{"compound": "bare GaN(10-10)", "system": "surface Ga atom (bonded to 3 N, and to F of the adsorbate; 0.1 Å below the adsorbate-free surface's top heavy atom) beside intact adsorbed MoF6, coverage 1.01 per nm²", "method": "r2SCAN on r2SCAN+rVV10 geometries", "Ga Bader charge (ground state) [e]": 1.68, "Ga Bader charge (core-hole state, incl. hole charge) [e]": 2.01}